First-principles data

ZnCo2SbO6 [P1] | r2SCAN+U | average Bader volume of Zn 9.2 Å^3 | average Bader volume of Co 8.6 Å^3 | average Bader volume of Sb 9.1 Å^3 | average Bader volume of O 11.8 Å^3
K4CaPu3O12 [Im-3m] | r²SCAN | theoretical energy gap 0.4 eV
C11H12FIN4O3 [P1] | r2SCAN+rVV10 | mean Bader charge on carbon atoms 0.59 e | mean Bader charge on hydrogen atoms 0.23 e | mean Bader charge on oxygen atoms -1.15 e | mean Bader charge on nitrogen atoms -1.31 e | mean Bader charge on iodine atoms 0.23 e | mean Bader charge on fluorine atoms -0.69 e
Nb3Pt4Al2 [C2/m] | r²SCAN | shortest Pt–Al bond length 2.52 Å | first-neighbor distance r(Nb–Nb) 2.67 Å
MnGaIrO6 [C2/c] | r2SCAN+U | 11 component of the elastic stiffness tensor in Voigt notation 275 GPa | 12 component of the elastic stiffness tensor in Voigt notation 121 GPa | 13 component of the elastic stiffness tensor in Voigt notation 98.3 GPa | 22 component of the elastic stiffness tensor in Voigt notation 367 GPa | 23 component of the elastic stiffness tensor in Voigt notation 110 GPa | 33 component of the elastic stiffness tensor in Voigt notation 208 GPa
Y4Au5In [P4/mmm] | r²SCAN | mean Bader charge on yttrium atoms 1.76 e | mean Bader charge on gold atoms -1.49 e | mean Bader charge on indium atoms 0.41 e
RhAuZn6 [Fmmm] | r²SCAN | theoretical band gap in the presence of spin-orbit coupling 0.00 eV
Y4MnZn [P-1] | r²SCAN | Y 4d orbital occupancy per atom 2.2 | EF-referenced center of mass of the occupied Y 4d partial DOS -1.19 eV | Mn 3d orbital occupancy per atom 5.5 | EF-referenced center of mass of the occupied Mn 3d partial DOS -3.09 eV | Zn 3d orbital occupancy per atom 9.9 | EF-referenced center of mass of the occupied Zn 3d partial DOS -7.11 eV